First-principles data

* NbSi2-on-NbSi2(10-12) thermal ALD (Si-terminated starting surface, Nb(CH3)3Cl2 pulse, then SiHCl3 pulse, then H2 pulse), doses: 10 Pa for 2 s then 100 Pa for 10 s then 100 Pa for 10 s, with 5 s purges: a mean-field microkinetic model on rev-vdW-DF2 (worse than guessing on published processes) (remark: this model missed its lab check; the model has no sink for the precursor's carbon, so any that stays limits growth; some by-products' volatility is assumed; saturation is unsure, as dense layers rebuild the surface; no growth of NbSi2, with solid C favoured; that may be false, as this functional puts deposition too far uphill) net Nb growth per cycle at 200 °C -0.095 atoms/nm², net Si growth per cycle at 200 °C -0.19 atoms/nm²